r²SCAN+rVV10 gives a (31-1) slab of InRbO in C2/m (remark: about 0.3 eV more on a face of like energy) an electron affinity (semilocal DFT) of 1.90 eV and a VBM depth below vacuum (semi-local functional) of 2.79 eV.

r²SCAN+rVV10 gives a (001) slab of NbNd2KO6 in C2/m (remark: 4f levels left out) an electron affinity (semilocal DFT) of 0.40 eV and a VBM depth below vacuum (semi-local functional) of 4.45 eV.